First-principles data

TaSe2 (P63/mmc), Cl substituting for Se, 1 in 16 by PET-MAD-S 1.6 (machine-learned potential) (remark: doubtful: it includes the strain energy of another functional's geometry) => substitution energy -0.75 eV